We ran band alignment (HSE06, as a correction to r2SCAN+rVV10) on the (001) surface of Na2SrTeI2 in Pmmn (against: InP) and found that its conduction-band discontinuity with respect to InP (HSE06 hybrid functional, lowest-energy surface) is 2.36 eV, its VBO for holes coming from InP (HSE06, most stable face) is -0.45 eV and its minimum band offset relative to InP (HSE06) is -0.45 eV.